Calculated properties

hybrid DFT (HSE06) gives BaF₄Pr₂Te₂ (I4/mmm) (wavelength: 193) a n(193 nm, HSE06) of 1.26 and a double refraction at 193 nm calculated from HSE06 hybrid-functional bands of 0.221.
hybrid DFT (HSE06) predicts that I₆Li₃Sm (C2/m) (wavelength: 193) has a n(193 nm, HSE06) of 2.54 and a double refraction at 193 nm calculated from HSE06 hybrid-functional bands of 0.106.
hybrid DFT (HSE06) predicts that Gd₂PbS₄ (I4̄2d) (wavelength: 193) has a n(193 nm, HSE06) of 2.01 and a double refraction at 193 nm calculated from HSE06 hybrid-functional bands of 0.198.
hybrid DFT (HSE06) gives AgCu₂Se₄Ta (P4̄2m) (wavelength: 193) a n(193 nm, HSE06) of 1.88 and a double refraction at 193 nm calculated from HSE06 hybrid-functional bands of 0.159.
hybrid DFT (HSE06) predicts that CoFeLi₂O₄ (R3̄m) (wavelength: 193) has a n(193 nm, HSE06) of 2.12 and a double refraction at 193 nm calculated from HSE06 hybrid-functional bands of 0.009.
hybrid DFT (HSE06) gives Br₂MnPbS (Cmcm) (wavelength: 193) a n(193 nm, HSE06) of 2.05 and a double refraction at 193 nm calculated from HSE06 hybrid-functional bands of 0.235.
hybrid DFT (HSE06) predicts that BeSiTe₄Zn (I4̄) (wavelength: 193) has a n(193 nm, HSE06) of 1.97 and a double refraction at 193 nm calculated from HSE06 hybrid-functional bands of 0.018.
hybrid DFT (HSE06) gives Nd₂PbS₄ (I4̄2d) (wavelength: 193) a n(193 nm, HSE06) of 1.91 and a double refraction at 193 nm calculated from HSE06 hybrid-functional bands of 0.272.
hybrid DFT (HSE06) predicts that Bi₈F₆Si (P1) (wavelength: 193) has a n(193 nm, HSE06) of 0.94 and a double refraction at 193 nm calculated from HSE06 hybrid-functional bands of 0.267.
hybrid DFT (HSE06) gives CuAl2GeSiAs5 (C2) (wavelength: 193) a n(193 nm, HSE06) of 1.79 and a double refraction at 193 nm calculated from HSE06 hybrid-functional bands of 0.048.
hybrid DFT (HSE06) predicts that BiFTe (P4/nmm) (wavelength: 193) has a n(193 nm, HSE06) of 1.11 and a double refraction at 193 nm calculated from HSE06 hybrid-functional bands of 0.528.
hybrid DFT (HSE06) gives F₄Fe (I4₁md) (wavelength: 193) a n(193 nm, HSE06) of 1.71 and a double refraction at 193 nm calculated from HSE06 hybrid-functional bands of 0.524.
hybrid DFT (HSE06) gives Hg₅MgS₆ (C2) (wavelength: 193) a n(193 nm, HSE06) of 2.16 and a double refraction at 193 nm calculated from HSE06 hybrid-functional bands of 0.162.
hybrid DFT (HSE06) predicts that OSTh (P4/nmm) (wavelength: 193) has a n(193 nm, HSE06) of 2.81 and a double refraction at 193 nm calculated from HSE06 hybrid-functional bands of 0.347.
hybrid DFT (HSE06) predicts that CaFeO₄Y (Cmc2₁) (wavelength: 193) has a n(193 nm, HSE06) of 2.15 and a double refraction at 193 nm calculated from HSE06 hybrid-functional bands of 0.407.
hybrid DFT (HSE06) predicts that F₅PdTl (P2₁2₁2₁) (wavelength: 193) has a n(193 nm, HSE06) of 2.48 and a double refraction at 193 nm calculated from HSE06 hybrid-functional bands of 0.151.
hybrid DFT (HSE06) predicts that CsHSi₈ (P2/m) (wavelength: 193) has a n(193 nm, HSE06) of 1.25 and a double refraction at 193 nm calculated from HSE06 hybrid-functional bands of 0.270.
hybrid DFT (HSE06) predicts that CsF₆Fe (R3̄) (wavelength: 193) has a n(193 nm, HSE06) of 1.89 and a double refraction at 193 nm calculated from HSE06 hybrid-functional bands of 0.211.
hybrid DFT (HSE06) predicts that beta-TaON (P21/c) (wavelength: 193) has a n(193 nm, HSE06) of 2.63 and a double refraction at 193 nm calculated from HSE06 hybrid-functional bands of 0.319.
hybrid DFT (HSE06) gives CaCoLaO₆Pt (Pc) (wavelength: 193) a n(193 nm, HSE06) of 2.16 and a double refraction at 193 nm calculated from HSE06 hybrid-functional bands of 0.098.